First-principles data

[r2SCAN meta-GGA] alpha-quartz silica, Zr-O pair (Zr(Si)–O(i)), charge -2, C1 symmetry, atom: the defect's O, with 1 Si and 1 Zr as neighbours (remark: further local modes may be missing): ∠Si–O–Zr = 163 deg